Calculated properties

Formula	Space group	Case	Functional	Remark	Result	experiment
trigonal InAl5As3P3	P3m1	(0001) in-plane biaxial strain of -3%, no out-of-plane cell relaxation	DFT (PBEsol)	without LO-TO splitting	highest zone-center phonon 478 cm⁻¹	-
Sc2SnSb	R-3m	-	SevenNet-0 (machine-learned potential)	doubtful: it relaxed to a cell whose proportions differ from the given one's by over 8%	formation energy -0.8 eV per atom	-
orthorhombic MgY2Rh2	Immm	under 1.5 GPa pressure	r2SCAN+SOC	-	volume 21 Å³ per atom	-
rhombohedral In5P2AsSb2	R3m	-	DFT (PBEsol)	-	volume 29 Å³ per atom	-
orthorhombic HZnOF	Pnma	sheared by +4.5% between the [100] and [010] axes	LAK	-	calculated band gap 3.3 eV	unstrained HZnOF (Pna21): optical gap 3.6 eV (298 K, direct transition assumed in Tauc analysis, UV-Vis Tauc plot)
Sn3Si11	R3m	-	PET-OMAD-S (machine-learned potential)	-	elastic constant C44 31.12 GPa; Poisson's ratio (Hill average) 0.286; Vickers hardness (empirical estimate) 5.449 GPa; longitudinal speed of sound in a polycrystal 5.901 km/s; transverse speed of sound in a polycrystal 3.228 km/s; elastic Debye temperature 378.1 K	-
monoclinic MgCdZn3SSe4	Cm	-	HSE06 hybrid DFT	-	mean distance from Mg to its 4 nearest neighbours 2.563 Å; mean distance from Cd to its 4 nearest neighbours 2.596 Å	-
stannite Cu2CdSiTe4	I-42m	+2% biaxial strain in the (110) plane	r2SCAN+D3(BJ)-ATM	-	volume 28 Å³ per atom	-